DFT results

At the r2SCAN level, GdY₂Sc₂ZrO₈(O₂)₂ (No. 8) shows a volume of 12.0 Å³/atom.

According to PBEsol, NaScZr2N4 (R-3m) has a volume of 12.3 Å³/atom.